{"formula": "B2 ruthenium monosilicide", "case": "Nb on the Si site, 1/16 substitution", "xc": "r2SCAN+SOC", "remark": "doubtful", "substitution energy [eV]": 1.03}
{"formula": "In8Te3Se3S2", "sg": "Pm", "case": "Ga substituting for In (site 7 of 8), 1 in 16", "xc": "rVV10", "substitution energy [eV]": 0.04}
{"formula": "HgAl2Po4", "sg": "I-4", "case": "Br substituting for Po, 1 in 20", "xc": "PBEsol", "remark": "doubtful", "substitution energy [eV]": -0.69}
{"formula": "trigonal Cd3Se2Te", "sg": "#157", "case": "Al on the Cd site (next to 4 Se), 1/18 substitution", "xc": "HSE06", "remark": "doubtful: it includes the strain energy of another functional's geometry", "substitution energy [eV]": 0.67}
{"formula": "triclinic Hf3MoC4", "sg": "#2", "case": "Si on the C site (next to 5 Hf and 1 Mo), 1/16 substitution", "xc": "PBEsol", "substitution energy [eV]": 3.08}
{"formula": "PdAl2", "sg": "Fm-3m", "case": "Co substituting for Pd, 1 in 8", "xc": "MACE-MPA-0 (machine-learned potential)", "substitution energy [eV]": 0.90}
{"formula": "triclinic Zr3S5Se", "sg": "#1", "case": "Te on the Se site, 1/4 substitution", "xc": "MACE-MPA-0+D3(BJ) (machine-learned potential)", "substitution energy [eV]": 0.81}
{"formula": "Heusler HfAu2In", "case": "Pb on the In site, 1/8 substitution", "xc": "PET-OMat-S (machine-learned potential)", "substitution energy [eV]": 1.08}
{"formula": "GaBiTe2", "sg": "R-3m", "case": "S substituting for Te, 1 in 14", "xc": "r2SCAN+rVV10+SOC", "remark": "doubtful", "substitution energy [eV]": -0.18}
{"formula": "Mg4Ir2GeSi", "sg": "P-6m2", "case": "As substituting for Ge, 1 in 4", "xc": "MACE-MPA-0 (machine-learned potential)", "substitution energy [eV]": 0.06}
{"formula": "orthorhombic AgInSbS4", "sg": "#74", "case": "P on the S site (next to 1 Ag, 1 In and 2 Sb), 1/16 substitution", "xc": "MS-PBEl", "remark": "doubtful: it includes the strain energy of another functional's geometry", "substitution energy [eV]": 0.84}
{"formula": "ZnGeO3", "sg": "Pnma", "case": "B substituting for Zn, 1 in 8", "xc": "PBEsol", "substitution energy [eV]": 0.57}